Computed values

* PtPdSi (I-4m2), (100) surface, 10.1 Å film: GGA-PBEsol surface energy 1.49 J/m2